According to r²SCAN, ZrTiN2(0001) (R-3m, No. 166) (terminated by half a layer of Zr over N) has a surface formation energy of 3.07 J/m2.